Computed values

## fluorinated α-phase Al2O3(0001), 5.1 terminal and 5.1 bridging fluorine atoms per square nanometre, recoil ejection of AlF from the surface, kick along the outward normal to the group AlF as a whole with ligands that it shared with its neighbours, which has 5 Al-O and 2 F-Al bonds to the surface and whose Al lies 3.24 Å below the highest atom, 1.37 nm² cell at 0 K, one trajectory after a recoil of 33.07 eV, the departing fragment being the kicked atoms with any ligands that hung on them, less any that have broken away
r2SCAN molecular dynamics results
perpendicular kinetic energy of the ejecting fragment, t = 37.67 fs: 12.44 eV
perpendicular kinetic energy of the ejecting fragment, t = 44.59 fs: 9.58 eV
perpendicular kinetic energy of the ejecting fragment, t = 53.11 fs: 6.63 eV
perpendicular kinetic energy of the ejecting fragment, t = 64.49 fs: 3.99 eV
perpendicular kinetic energy of the ejecting fragment, t = 78.71 fs: 2.07 eV
perpendicular kinetic energy of the ejecting fragment, t = 97.52 fs: 1.08 eV

## m-HfO2(-111) (bare, then O exchanged for 2 F, 3.1/nm²), recoil ejection of HfF from the surface, kick along the outward normal to the group HfF as a whole with ligands that it shared with its neighbours, which has 4 Hf-O, 2 Hf-F and 1 F-Hf bonds to the surface and whose Hf lies 1.78 Å below the highest atom, 1.31 nm² cell at 0 K, one trajectory after a recoil of 16.55 eV, the departing fragment being the kicked atoms with any ligands that hung on them, less any that have broken away
r2SCAN molecular dynamics results
remark: may be off, as the trajectory didn't conserve energy well
perpendicular kinetic energy of the ejecting fragment, t = 150.43 fs: 1.42 eV
perpendicular kinetic energy of the ejecting fragment, t = 206.83 fs: 0.52 eV
perpendicular kinetic energy of the ejecting fragment, t = 281.67 fs: 0.31 eV

## initially clean Si(100)-p(2×2) (asymmetric dimers) with 13.5 Cl/nm² added, recoil ejection of SiCl3 from the surface, kick along the outward normal to the group SiCl3 as a whole, which has 1 Si-Si bond to the surface and whose Si lies 1.88 Å below the highest atom, 1.18 nm² cell at 0 K, one trajectory after a recoil of 3.445 eV, the departing fragment being the kicked atoms with any ligands that hung on them, less any that have broken away
r2SCAN molecular dynamics results
remark: may be off, as the trajectory didn't conserve energy well
perpendicular kinetic energy of the ejecting fragment, t = 23.68 fs: 2.95 eV
perpendicular kinetic energy of the ejecting fragment, t = 51.5 fs: 2.08 eV
perpendicular kinetic energy of the ejecting fragment, t = 83.3 fs: 1.23 eV
perpendicular kinetic energy of the ejecting fragment, t = 131 fs: 0.36 eV
perpendicular kinetic energy of the ejecting fragment, t = 270.11 fs: 0.13 eV
perpendicular kinetic energy of the ejecting fragment, t = 373.45 fs: 0.11 eV

## initially bare amorphous InGaZnO4, then modified (added HCl: 6.0 per nm²), recoil ejection of ZnCl from the surface, kick along the outward normal to the group ZnCl as a whole, which has 1 Zn-O and 2 Zn-Cl bonds to the surface and whose Zn lies 1.76 Å below the highest atom, 1.16 nm² cell at 0 K, one trajectory after a recoil of 4.814 eV, the departing fragment being the kicked atoms with any ligands that hung on them, less any that have broken away
r2SCAN molecular dynamics results
remark: may be off, as the trajectory didn't conserve energy well; a learned potential made the glass
perpendicular kinetic energy of the ejecting fragment, t = 181.3 fs: 0.46 eV
perpendicular kinetic energy of the ejecting fragment, t = 245.8 fs: 0.24 eV

## Si0.5Ge0.5 (100) (2×1) dimer-reconstructed surface, one H per dimer atom, with 1.6 extra O/nm², recoil ejection of SiO2 from the surface, kick along the outward normal to the group SiO2 as a whole with ligands that it shared with its neighbours, which has 1 Si-Si, 1 Si-Ge and 2 O-Si bonds to the surface and whose Si lies 2.70 Å below the highest atom, 1.22 nm² cell at 0 K, one trajectory after a recoil of 13.35 eV, the departing fragment being the kicked atoms with any ligands that hung on them, less any that have broken away
r2SCAN molecular dynamics results
perpendicular kinetic energy of the ejecting fragment, t = 102.41 fs: 1.36 eV
perpendicular kinetic energy of the ejecting fragment, t = 127.91 fs: 0.90 eV
perpendicular kinetic energy of the ejecting fragment, t = 160.91 fs: 0.35 eV
perpendicular kinetic energy of the ejecting fragment, t = 220.91 fs: 0.51 eV
perpendicular kinetic energy of the ejecting fragment, t = 222.41 fs: 0.51 eV
perpendicular kinetic energy of the ejecting fragment, t = 223.91 fs: 0.51 eV

## m-ZrO2(-111) (bare, then O exchanged for 2 F, 6.8/nm²), recoil ejection of ZrF from the surface, kick along the outward normal to the group ZrF as a whole with ligands that it shared with its neighbours, which has 4 Zr-O, 3 Zr-F and 1 F-Zr bonds to the surface and whose Zr lies 2.95 Å below the highest atom, 1.33 nm² cell at 0 K, one trajectory after a recoil of 14.21 eV, the departing fragment being the kicked atoms with any ligands that hung on them, less any that have broken away
r2SCAN molecular dynamics results
remark: may be off, as the trajectory didn't conserve energy well
perpendicular kinetic energy of the ejecting fragment, t = 107.62 fs: 2.70 eV
perpendicular kinetic energy of the ejecting fragment, t = 136.34 fs: 1.25 eV
perpendicular kinetic energy of the ejecting fragment, t = 175.34 fs: 0.74 eV
perpendicular kinetic energy of the ejecting fragment, t = 217.34 fs: 1.18 eV
perpendicular kinetic energy of the ejecting fragment, t = 253.34 fs: 1.09 eV